| Formula | Method | Remark | V_Al formation energy [eV] | Self-interstitial formation energy E_f^SIA of Al [eV] |
|---|---|---|---|---|
| Al self-diffusion along the Σ7 (321)[-111] symmetric tilt grain boundary in fcc Al | PBEsol | the same calculation in r2SCAN missed its lab check | 0.36 | 0.36 |